Calculated properties

Ac3Nb2N5S2 (I4/mmm) | r2SCAN | E_form: -1.78 eV/atom
tetragonal MgIr2Ga2 (P4/mbm) | r2SCAN | E_form: -0.52 eV/atom
rhombohedral calcium nitride fluoride (R-3m) | r2SCAN | E_form: -2.26 eV/atom
LaGa2Br5 (C2/c) | r²SCAN+rVV10 | E_form: -1.32 eV/atom
orthorhombic Ir2Te2BrCl (Pmm2) | r²SCAN+rVV10 | E_form: -0.38 eV/atom
tetragonal Pd14ZnAl (P4/mmm) | r2SCAN | E_form: -0.26 eV/atom
orthorhombic K2CdBrCl3 (Immm) | r²SCAN+rVV10 | E_form: -1.80 eV/atom
KAuI6 (P-1) | r²SCAN+rVV10 | E_form: -0.45 eV/atom
monoclinic Pt8Cu2Al (C2/m) | r2SCAN | E_form: -0.32 eV/atom
orthorhombic Na4CaCl6 (Cmcm) | r2SCAN | E_form: -2.25 eV/atom
KPbGaF6 (P312) | r2SCAN | E_form: -2.81 eV/atom
tetragonal CsAs4F13 (I-4) | r2SCAN | E_form: -2.40 eV/atom
triclinic RaCo(SO4)2 (P-1) | r²SCAN+U | E_form: -2.01 eV/atom
rhombohedral V2Mn3CoSi2 (R3m) | r2SCAN | E_form: -0.43 eV/atom
monoclinic Cd2Sn2Sb3As (C2) | r²SCAN+rVV10 | E_form: -0.08 eV/atom
Pt2NiSn (I4/mmm) | r2SCAN | E_form: -0.31 eV/atom
Sr2MgNpO6 (P21/c) | r²SCAN+U | E_form: -3.21 eV/atom
Mg5Au2 (C2/c) | r2SCAN | E_form: -0.44 eV/atom
monoclinic Mg3Ti3In2 (Pm) | r2SCAN | E_form: -0.10 eV/atom
tetragonal Rb4AuOBr (I4mm) | r²SCAN+rVV10 | E_form: -1.10 eV/atom
BaCaCu2Si2 (P-3m1) | r2SCAN | E_form: -0.36 eV/atom
FrCuNpTe3 (Cmcm) | r²SCAN+rVV10 | E_form: -1.00 eV/atom
triclinic C14H13Ag2NO5P2 (P-1) | r²SCAN+rVV10 | E_form: -0.37 eV/atom
orthorhombic Ni3Ge2 (Cmcm) | r2SCAN | E_form: -0.23 eV/atom